## perovskite-phase CaTiO$_{3}$ with 1 tungsten substituted for titanium and 1 calcium vacancy for every 8 formula units, lowest-energy config. found, stress = 0, SG P1, pseudocubic a ≤ b ≤ c
PBEsol results
remark: the same calculation in PBEsol on the r2SCAN+rVV10 structure missed its lab check
ε$_{∞}$ along a: 6.19
optical dielectric constant along the b axis: 6.08
ε$_{∞}$ along c: 6.17

## rutile TiO2 with 4 Sb for Ti and 1 Ti vacancy in 12 formula units, lowest arrangement found, stress-free, space group Pmm2, the ideal rutile cell's axes a ≤ b
LDA results
remark: the same calculation in PBEsol on the r2SCAN+rVV10 structure missed its lab check; the rutile cell can't hold a distortion that may lower it
ε$_{∞}$ along a: 5.67
optical dielectric constant along the b axis: 5.67
ε$_{∞}$ along c: 6.42

## Be-alloyed rock-salt SrO containing 2 Be in place of Sr per 16 formula units, stress-free crystal modeled by one SQS with P-1 symmetry, pseudocubic lattice constants a ≤ b ≤ c
PBEsol results
remark: the same calculation in PBEsol on the r2SCAN+rVV10 structure missed its lab check
ε$_{∞}$ along a: 3.70
optical dielectric constant along the b axis: 3.70
ε$_{∞}$ along c: 3.68

## Cd-alloyed rock-salt MgO containing 2 Cd in place of Mg per 16 formula units, one quasi-random cell, stress-free, space group Fmmm, pseudocubic axes a ≤ b ≤ c
PBEsol on r2SCAN+rVV10 geometries results
remark: this method missed its lab check
ε$_{∞}$ along a: 3.49
optical dielectric constant along the b axis: 3.49
ε$_{∞}$ along c: 3.49

## In/Mo co-substituted rutile TiO$_{2}$ (2 In and 1 Mo per 16 f.u., each replacing one Ti), most stable configuration found, cell and ions fully relaxed, P1 symmetry, ideal rutile axes (a ≤ b)
PBEsol on r2SCAN+rVV10 geometries results
remark: this method missed its lab check; the rutile cell can't hold a distortion that may lower it
ε$_{∞}$ along a: 6.75
optical dielectric constant along the b axis: 6.72
ε$_{∞}$ along c: 7.79

## anatase polymorph of TiO$_{2}$ with 2 Zn and 4 Sb incorporated substitutionally at Ti sites for every 12 formula units, lowest arrangement found, stress-free, space group Cc, the ideal anatase cell's axes a ≤ b
PBEsol results
remark: the same calculation in PBEsol on the r2SCAN+rVV10 structure missed its lab check
ε$_{∞}$ along a: 5.20
optical dielectric constant along the b axis: 5.22
ε$_{∞}$ along c: 5.12

## rutile TiO2 with 4 V for Ti and 1 Ti vacancy in 12 formula units, lowest arrangement found, stress-free, space group P1, the ideal rutile cell's axes a ≤ b
PBEsol results
remark: the same calculation in PBEsol on the r2SCAN+rVV10 structure missed its lab check
ε$_{∞}$ along a: 7.12
optical dielectric constant along the b axis: 7.10
ε$_{∞}$ along c: 8.22

## perovskite SrZrO3 with 1 Sc for Zr and 1 Ta for Zr in 8 formula units, lowest arrangement found, stress-free, space group P-1, pseudocubic axes a ≤ b ≤ c
LDA results
remark: the same calculation in PBEsol on the r2SCAN+rVV10 structure missed its lab check
ε$_{∞}$ along a: 4.67
optical dielectric constant along the b axis: 4.70
ε$_{∞}$ along c: 4.71

## rock-salt CaO with 4 Zn for Ca in 16 formula units, one quasi-random cell, stress-free, space group P1, pseudocubic axes a ≤ b ≤ c
PBEsol on r2SCAN+rVV10 geometries results
remark: this method missed its lab check; functionals give different space groups
ε$_{∞}$ along a: 4.23
optical dielectric constant along the b axis: 4.23
ε$_{∞}$ along c: 4.21

## 16-formula-unit rock-salt MgO supercell with 2 Ga_Mg and 2 Li_Mg, lowest-energy config. found, stress = 0, SG P4/mmm, pseudocubic a ≤ b ≤ c
LDA results
remark: the same calculation in PBEsol on the r2SCAN+rVV10 structure missed its lab check
ε$_{∞}$ along a: 3.31
optical dielectric constant along the b axis: 3.28
ε$_{∞}$ along c: 3.28

## N/F-substituted SrZrO$_{3}$ in the perovskite structure (1 O-site N and 1 O-site F per 8 f.u.), lowest-energy config. found, stress = 0, SG P1, pseudocubic a ≤ b ≤ c
PBEsol on r2SCAN+rVV10 geometries results
remark: this method missed its lab check
ε$_{∞}$ along a: 4.64
optical dielectric constant along the b axis: 4.67
ε$_{∞}$ along c: 4.71

## perovskite-phase SrZrO$_{3}$ with 1 calcium substituted for zirconium and 1 oxygen vacancy for every 8 formula units, lowest-energy config. found, stress = 0, SG P1, pseudocubic a ≤ b ≤ c
PBEsol on r2SCAN+rVV10 geometries results
remark: this method missed its lab check
ε$_{∞}$ along a: 4.49
optical dielectric constant along the b axis: 4.44
ε$_{∞}$ along c: 4.48